{"formula": "NiPd4Se", "sg": "Cmmm", "xc": "a learned potential, on a structure that the potential relaxed and DFT didn't", "volume of the MLFF-optimized structure without DFT optimization [A^3/atom]": 15.13, "ΔEf with both energy and relaxation from an ML potential instead of DFT [eV per atom]": -0.098, "ML-potential decomposition energy (negative if stable, structure relaxed by the potential and not by DFT) [meV atom⁻¹]": 76}
{"formula": "ScAlNb2Te6", "sg": "R-3", "xc": "a learned potential, on a structure that the potential relaxed and DFT didn't", "volume of the MLFF-optimized structure without DFT optimization [A^3/atom]": 26.40, "ΔEf with both energy and relaxation from an ML potential instead of DFT [eV per atom]": -0.635, "ML-potential decomposition energy (negative if stable, structure relaxed by the potential and not by DFT) [meV atom⁻¹]": 158}
{"formula": "Pt2ZrSe4", "sg": "C2/m", "xc": "a learned potential, on a structure that the potential relaxed and DFT didn't", "volume of the MLFF-optimized structure without DFT optimization [A^3/atom]": 20.57, "ΔEf with both energy and relaxation from an ML potential instead of DFT [eV per atom]": -0.589, "ML-potential decomposition energy (negative if stable, structure relaxed by the potential and not by DFT) [meV atom⁻¹]": 276}
{"formula": "NaCd4BiAs4", "sg": "P2/m", "xc": "a learned potential, on a structure that the potential relaxed and DFT didn't", "volume of the MLFF-optimized structure without DFT optimization [A^3/atom]": 24.15, "ΔEf with both energy and relaxation from an ML potential instead of DFT [eV per atom]": -0.172, "ML-potential decomposition energy (negative if stable, structure relaxed by the potential and not by DFT) [meV atom⁻¹]": 45}
{"formula": "Ca3Ni4", "sg": "P-6m2", "xc": "a learned potential, on a structure that the potential relaxed and DFT didn't", "volume of the MLFF-optimized structure without DFT optimization [A^3/atom]": 20.53, "ΔEf with both energy and relaxation from an ML potential instead of DFT [eV per atom]": -0.039, "ML-potential decomposition energy (negative if stable, structure relaxed by the potential and not by DFT) [meV atom⁻¹]": 85}
{"formula": "VCo2B8", "sg": "P-3m1", "xc": "a learned potential, on a structure that the potential relaxed and DFT didn't", "volume of the MLFF-optimized structure without DFT optimization [A^3/atom]": 7.81, "ΔEf with both energy and relaxation from an ML potential instead of DFT [eV per atom]": -0.031, "ML-potential decomposition energy (negative if stable, structure relaxed by the potential and not by DFT) [meV atom⁻¹]": 301}
{"formula": "Si3O5Se", "sg": "P1", "xc": "a learned potential, on a structure that the potential relaxed and DFT didn't", "volume of the MLFF-optimized structure without DFT optimization [A^3/atom]": 15.25, "ΔEf with both energy and relaxation from an ML potential instead of DFT [eV per atom]": -2.636, "ML-potential decomposition energy (negative if stable, structure relaxed by the potential and not by DFT) [meV atom⁻¹]": 109}
{"formula": "Mg2MnAl3", "sg": "P63/mmc", "xc": "a learned potential, on a structure that the potential relaxed and DFT didn't", "volume of the MLFF-optimized structure without DFT optimization [A^3/atom]": 17.48, "ΔEf with both energy and relaxation from an ML potential instead of DFT [eV per atom]": -0.074, "ML-potential decomposition energy (negative if stable, structure relaxed by the potential and not by DFT) [meV atom⁻¹]": 80}
{"formula": "AgAlTi2O6", "sg": "Immm", "xc": "a learned potential, on a structure that the potential relaxed and DFT didn't", "volume of the MLFF-optimized structure without DFT optimization [A^3/atom]": 13.47, "ΔEf with both energy and relaxation from an ML potential instead of DFT [eV per atom]": -2.798, "ML-potential decomposition energy (negative if stable, structure relaxed by the potential and not by DFT) [meV atom⁻¹]": 66}
{"formula": "Hf7O6H5", "sg": "P-4m2", "xc": "a learned potential, on a structure that the potential relaxed and DFT didn't", "volume of the MLFF-optimized structure without DFT optimization [A^3/atom]": 11.21, "ΔEf with both energy and relaxation from an ML potential instead of DFT [eV per atom]": -2.095, "ML-potential decomposition energy (negative if stable, structure relaxed by the potential and not by DFT) [meV atom⁻¹]": 94}
{"formula": "ScSi", "sg": "P63/mmc", "xc": "a learned potential, on a structure that the potential relaxed and DFT didn't", "volume of the MLFF-optimized structure without DFT optimization [A^3/atom]": 19.96, "ΔEf with both energy and relaxation from an ML potential instead of DFT [eV per atom]": -0.607, "ML-potential decomposition energy (negative if stable, structure relaxed by the potential and not by DFT) [meV atom⁻¹]": 215}
{"formula": "BeAlSiBC3", "sg": "Pnma", "xc": "a learned potential, on a structure that the potential relaxed and DFT didn't", "volume of the MLFF-optimized structure without DFT optimization [A^3/atom]": 10.07, "ΔEf with both energy and relaxation from an ML potential instead of DFT [eV per atom]": -0.052, "ML-potential decomposition energy (negative if stable, structure relaxed by the potential and not by DFT) [meV atom⁻¹]": 228}
{"formula": "Nb2WC3", "sg": "P63/mmc", "xc": "a learned potential, on a structure that the potential relaxed and DFT didn't", "volume of the MLFF-optimized structure without DFT optimization [A^3/atom]": 10.73, "ΔEf with both energy and relaxation from an ML potential instead of DFT [eV per atom]": -0.431, "ML-potential decomposition energy (negative if stable, structure relaxed by the potential and not by DFT) [meV atom⁻¹]": 93}
{"formula": "LuCo2Tl", "sg": "Pmma", "xc": "a learned potential, on a structure that the potential relaxed and DFT didn't", "volume of the MLFF-optimized structure without DFT optimization [A^3/atom]": 17.42, "ΔEf with both energy and relaxation from an ML potential instead of DFT [eV per atom]": -0.196, "ML-potential decomposition energy (negative if stable, structure relaxed by the potential and not by DFT) [meV atom⁻¹]": 41}
{"formula": "Ru3As2", "sg": "Pnma", "xc": "a learned potential, on a structure that the potential relaxed and DFT didn't", "volume of the MLFF-optimized structure without DFT optimization [A^3/atom]": 15.18, "ΔEf with both energy and relaxation from an ML potential instead of DFT [eV per atom]": -0.030, "ML-potential decomposition energy (negative if stable, structure relaxed by the potential and not by DFT) [meV atom⁻¹]": 256}
{"formula": "Be2AsI", "sg": "I-42d", "xc": "a learned potential, on a structure that the potential relaxed and DFT didn't", "volume of the MLFF-optimized structure without DFT optimization [A^3/atom]": 20.40, "ΔEf with both energy and relaxation from an ML potential instead of DFT [eV per atom]": -0.321, "ML-potential decomposition energy (negative if stable, structure relaxed by the potential and not by DFT) [meV atom⁻¹]": 91}
{"formula": "GaAl2Te4", "sg": "C2/m", "xc": "a learned potential, on a structure that the potential relaxed and DFT didn't", "volume of the MLFF-optimized structure without DFT optimization [A^3/atom]": 36.58, "ΔEf with both energy and relaxation from an ML potential instead of DFT [eV per atom]": -0.317, "ML-potential decomposition energy (negative if stable, structure relaxed by the potential and not by DFT) [meV atom⁻¹]": 215}
{"formula": "Hf6O6H5", "sg": "P-4m2", "xc": "a learned potential, on a structure that the potential relaxed and DFT didn't", "volume of the MLFF-optimized structure without DFT optimization [A^3/atom]": 10.34, "ΔEf with both energy and relaxation from an ML potential instead of DFT [eV per atom]": -2.229, "ML-potential decomposition energy (negative if stable, structure relaxed by the potential and not by DFT) [meV atom⁻¹]": 80}
{"formula": "Be2AsN3", "sg": "Cmc21", "xc": "a learned potential, on a structure that the potential relaxed and DFT didn't", "volume of the MLFF-optimized structure without DFT optimization [A^3/atom]": 8.51, "ΔEf with both energy and relaxation from an ML potential instead of DFT [eV per atom]": -0.688, "ML-potential decomposition energy (negative if stable, structure relaxed by the potential and not by DFT) [meV atom⁻¹]": 6}
{"formula": "LiBeGe14Bi", "sg": "F-43m", "xc": "a learned potential, on a structure that the potential relaxed and DFT didn't", "volume of the MLFF-optimized structure without DFT optimization [A^3/atom]": 21.86, "ΔEf with both energy and relaxation from an ML potential instead of DFT [eV per atom]": 0.040, "ML-potential decomposition energy (negative if stable, structure relaxed by the potential and not by DFT) [meV atom⁻¹]": 91}
{"formula": "Sc2FeRh4SiB2", "sg": "P4/mbm", "xc": "a learned potential, on a structure that the potential relaxed and DFT didn't", "volume of the MLFF-optimized structure without DFT optimization [A^3/atom]": 12.24, "ΔEf with both energy and relaxation from an ML potential instead of DFT [eV per atom]": -0.883, "ML-potential decomposition energy (negative if stable, structure relaxed by the potential and not by DFT) [meV atom⁻¹]": -21}
{"formula": "Hf3P2S3", "sg": "Pnma", "xc": "a learned potential, on a structure that the potential relaxed and DFT didn't", "volume of the MLFF-optimized structure without DFT optimization [A^3/atom]": 18.02, "ΔEf with both energy and relaxation from an ML potential instead of DFT [eV per atom]": -1.398, "ML-potential decomposition energy (negative if stable, structure relaxed by the potential and not by DFT) [meV atom⁻¹]": 187}
{"formula": "Mg3MoN4", "sg": "Pmn21", "xc": "a learned potential, on a structure that the potential relaxed and DFT didn't", "volume of the MLFF-optimized structure without DFT optimization [A^3/atom]": 12.73, "ΔEf with both energy and relaxation from an ML potential instead of DFT [eV per atom]": -0.851, "ML-potential decomposition energy (negative if stable, structure relaxed by the potential and not by DFT) [meV atom⁻¹]": 7}
{"formula": "Li4CoFeS4", "sg": "I-4", "xc": "a learned potential, on a structure that the potential relaxed and DFT didn't", "volume of the MLFF-optimized structure without DFT optimization [A^3/atom]": 17.06, "ΔEf with both energy and relaxation from an ML potential instead of DFT [eV per atom]": -1.047, "ML-potential decomposition energy (negative if stable, structure relaxed by the potential and not by DFT) [meV atom⁻¹]": 87}